First-principles data

With r2SCAN+rVV10, we obtain for amorphous In72Si28 oxide (remark: a learned potential made the glass) a mass density ρ_m of 5.705 g/cc, an elastic modulus (E) of 98.2 GPa, a cation coordination number (mean) of 5.24, an average nearest-neighbor bond length of 2.051 Å and an E_form of -2.15 eV per atom.